With r2SCAN+D4, we obtain for triclinic AlGa3Se8 (P1) (remark: doubtful: it includes the strain energy of another functional's geometry) an E_mix (ref. GaSe2 and AlSe2, both P-1) of 1.319 meV/atom.